Ir substituting for Al at the Σ5 (310)[001] symmetric tilt grain boundary in CsCl-type IrAl, one antisite atom per 0.85 nm²; DFT-PBEsol (remark: not checked against measurements); Rice-Wang change in the work of separation per antisite atom (negative if embrittling) (antisite atom at its most stable site on either fracture surface): 1.32 eV
C1 (CaF2-type) CoSi₂ with Si substituted on Co sites at the Σ11 (113)[1-10] symmetric tilt grain boundary, interface area per antisite atom A = 0.94 nm²; DFT-PBEsol (remark: not checked against measurements; the fracture surfaces are metastable); Rice-Wang change in the work of separation per antisite atom (negative if embrittling) (antisite atom at its most stable site on either fracture surface): -1.88 eV